Simulation summary

ordered Hf$_{0.75}$Zr$_{0.25}$S$_2$ (space group P2/m, No. 10), with the lattice vectors of Hf$_3$TiS$_8$ by PBE+D3(BJ) → harmonic mean of the directional hole effective masses 0.545 m0
ordered K$_{0.5}$Li$_{0.5}$NbO$_3$ (space group C2, No. 5), (001) plane strained biaxially by +0.8% by rSCAN (remark: doubtful) → harmonic mean of the directional hole effective masses 1.871 m0